DFT results

Calculations on neutral Pt_Al in Al2PtSrSi (I4mm, No. 107) (25-atom cell, from the pure elements) with PET-OMat-S (machine-learned potential) yield a formation energy of -0.08 eV.
With optB86b-vdW, we obtain for a 2D sheet of ZrS2 a calculated largest energy gap near the Fermi level of 1.223 eV and a calculated energy of the lowest unoccupied state relative to the highest occupied state of 1.223 eV.
Calculations on a Hf2MgC(11-20) slab (R3m, No. 160) (6.5 Å film) with HSE06 yield a calculated bandgap of 0.00 eV.
Calculations on a VNb4Ge3(101) slab (I4/mcm, No. 140) (11.2 Å film) with N12 (remark: doubtful: it includes the strain energy of another functional's geometry) yield a surface energy γ of 2.30 J/m2.